crystal, case, method, remark, quadrupole coupling C_Q of ⁷¹Ga [MHz]
amorphous InGaZnO4, "Ga atom (bonded to 4 O; 3.88 Å from the defect) at an O vacancy with one H 3.5 Å away (charge -1; as H on metal; the missing O was bonded to 3 In and 1 Zn; the metals nearest to the vacant site are Zn at 1.5 Å, Zn at 1.7 Å, Zn at 1.8 Å, Zn at 2.4 Å and Zn at 3.2 Å)", HSE06 on r2SCAN geometries, "such values missed their lab check; a learned potential made the glass; metals trap two of the electrons, and in HSE06 such forms are almost never as stable as charge +1; includes a lasting rearrangement of the glass", -9.7